Simulation summary

Mn-Ru-Al compound MnRu6Al5 (#65)
functional: DFT (r2SCAN)
Mn-3d N(EF) per eV per Mn atom: 0.35
Ru-4d N(EF) per eV per Ru atom: 1.07
Al-3p N(EF) per eV per Al atom: 0.16

Y4Ge2C (#64)
functional: DFT (r2SCAN)
Y-4d N(EF) per eV per Y atom: 0.065
Ge-4s N(EF) per eV per Ge atom: 0.001
Ge-4p N(EF) per eV per Ge atom: 0.032
C-2p N(EF) per eV per C atom: 0.030

yttrium hafnium phosphide YHfP2 (#166)
functional: DFT (r2SCAN)
Y-4d N(EF) per eV per Y atom: 0.36
Hf-5d N(EF) per eV per Hf atom: 0.70
P-3p N(EF) per eV per P atom: 0.11

Mn-Co-Rh compound Mn2CoRh (#44)
functional: DFT (r2SCAN)
Mn-3d N(EF) per eV per Mn atom: 0.27
Co-3d N(EF) per eV per Co atom: 0.59
Rh-4d N(EF) per eV per Rh atom: 0.65

V-Mo-Ni-Ir compound VMoNiIr (#47)
functional: DFT (r2SCAN)
V-3d N(EF) per eV per V atom: 0.72
Mo-4d N(EF) per eV per Mo atom: 0.67
Ni-3d N(EF) per eV per Ni atom: 0.40
Ir-5d N(EF) per eV per Ir atom: 0.32

Co7Rh3 (C2/m)
functional: DFT (r2SCAN)
Co-3d N(EF) per eV per Co atom: 0.71
Rh-4d N(EF) per eV per Rh atom: 0.62

Mn-Al compound Mn2Al (#139)
functional: DFT (r2SCAN)
Mn-3d N(EF) per eV per Mn atom: 0.92
Al-3p N(EF) per eV per Al atom: 0.14

strontium magnesium silver germanide SrMgAg2Ge (#44)
functional: DFT (r2SCAN)
Sr-4d N(EF) per eV per Sr atom: 0.58
Ag-4d N(EF) per eV per Ag atom: 0.063
Ge-4s N(EF) per eV per Ge atom: 0.035
Ge-4p N(EF) per eV per Ge atom: 0.75